Relaxed structures from a DFT study of the reaction AlH(CH3)2* → AlH(CH3)* + CH3* on Al/Co-terminated CoAl(110) precovered with 6.6 CH3 per nm²

They can include metastable forms and reference structures, such as a clean host or a free molecule. Learned potentials proposed many of the starting structures, and made any amorphous part.

A slab (Al32C6Co32H18), relaxed in rev-vdW-DF2 with the first 32 atoms held:
88
Lattice="9.8332 0 0 -3.2777 9.2708 0 0 0 25" pbc="T T F"
Al 0 0 6
Co 2.458 0 6
Al 4.917 0 6
Co 7.375 0 6
Co -0.819 2.318 6
Al 1.639 2.318 6
Co 4.097 2.318 6
Al 6.555 2.318 6
Al -1.639 4.635 6
Co 0.819 4.635 6
Al 3.278 4.635 6
Co 5.736 4.635 6
Co -2.458 6.953 6
Al 0 6.953 6
Co 2.458 6.953 6
Al 4.917 6.953 6
Co 0.819 1.159 8.007
Al 3.278 1.159 8.007
Co 5.736 1.159 8.007
Al 8.194 1.159 8.007
Al 0 3.477 8.007
Co 2.458 3.477 8.007
Al 4.917 3.477 8.007
Co 7.375 3.477 8.007
Co -0.819 5.794 8.007
Al 1.639 5.794 8.007
Co 4.097 5.794 8.007
Al 6.555 5.794 8.007
Al -1.639 8.112 8.007
Co 0.819 8.112 8.007
Al 3.278 8.112 8.007
Co 5.736 8.112 8.007
Co 2.456 0.002 10
Al 4.92 0.003 10.044
Co 7.382 0 10
Al 1.642 2.311 10.001
Co 4.111 2.296 10.001
Al 6.558 2.319 10.026
Co 8.999 2.316 10.009
Al -1.638 4.639 10.02
Co 0.835 4.628 9.987
Al 3.276 4.634 10.036
Co 5.719 4.645 9.987
Co -2.447 6.952 10.007
Al 0.001 6.959 10.029
Co 2.442 6.97 10.001
Al 4.911 6.96 9.998
Al 0 0.001 10.068
Co 5.786 1.208 12.022
Co 0.859 1.28 12.024
Co 2.403 3.415 11.99
Al -0.056 3.54 12.014
Al 4.888 3.504 12.018
Co 7.356 3.496 11.994
Al 6.608 5.735 12.025
Co -0.788 5.808 11.993
Al 1.653 5.769 12.033
Co 4.144 5.852 11.987
Co 5.687 7.991 12.019
Co 0.797 8.104 12.038
Al 3.237 8.158 12.048
Al 3.32 1.113 12.067
Al 8.22 1.132 12.088
Al -1.675 8.141 12.064
C 2.065 2.047 13.649
C 4.482 7.215 13.638
H 2.218 3.161 13.847
H 4.331 6.096 13.825
C 6.74 4.187 13.863
C -0.083 5.224 13.858
C 6.409 1.037 13.97
C 0.47 8.329 14.039
H 1.091 1.8 14.124
H 5.446 7.459 14.132
H -0.172 4.182 14.234
H 6.827 5.234 14.227
H 7.448 1.214 14.321
H 2.831 1.548 14.271
H 5.773 3.841 14.271
H 0.894 5.566 14.252
H 3.704 7.698 14.258
H 6.097 0.094 14.438
H 5.813 1.835 14.439
H 7.534 3.638 14.393
H -0.848 5.806 14.396
H -0.534 8.09 14.432
H 4.032 0.031 14.465
H 1.159 7.593 14.487
